Computed values

1. GaInSb₂ [No. 65]: DFT (r2SCAN) (remark: doubtful: it relaxed to a cell whose proportions differ from the given one's by over 8%) energy of formation 0.19 eV per atom
2. PbSe₃Sn [No. 127]: DFT (r2SCAN) energy of formation -0.28 eV per atom
3. I₂SeSr₂ [No. 166]: PBEsol+D3(BJ) energy of formation -2.10 eV per atom
4. GdKTe₂ [No. 166]: MACE-MPA-0 (machine-learned potential) energy of formation -1.45 eV per atom
5. FePt3B4 [Pmm2]: MACE-MPA-0 (machine-learned potential) energy of formation 0.11 eV per atom
6. Cd₂Ti₅ [No. 12]: PET-OMat-S (machine-learned potential) energy of formation 0.05 eV per atom
7. Br₄I₂NbRb₂ [No. 139]: DFT-PBEsol energy of formation -1.33 eV per atom
8. Hf₈V [No. 139]: DFT (r2SCAN) (remark: doubtful: it includes the strain energy of another functional's geometry) energy of formation 0.22 eV per atom
9. SnHg2ZnTe4 [R3m]: DFT (LDA) energy of formation -0.04 eV per atom
10. Au₄NiY [No. 216]: hybrid DFT (HSE06) energy of formation -0.25 eV per atom
11. OZr₂ [No. 164]: hybrid DFT (HSE06) energy of formation -1.87 eV per atom
12. Cr2Rh3 [I4/mmm]: TM (remark: doubtful: it includes the strain energy of another functional's geometry) energy of formation 0.12 eV per atom
13. Ca₂InIrPd [No. 62]: PET-OMat-S (machine-learned potential) energy of formation -0.58 eV per atom
14. Cs4RuO4 [C2/m]: MACE-MPA-0 (machine-learned potential) energy of formation -1.29 eV per atom
15. Ti7Sb [I4/mmm]: DFT (r2SCAN) energy of formation -0.18 eV per atom
16. Al₄IrNi₂Ru [No. 25]: DFT (r2SCAN) energy of formation -0.82 eV per atom